DFT results

CaMg2S3 in P-3m1 / PBEsol / bulk modulus K: 72 GPa
(10-10) layered LiMoO2 surface in R-3m, 8.0 Å thick / SOGGA / theoretical energy gap: 0.00 eV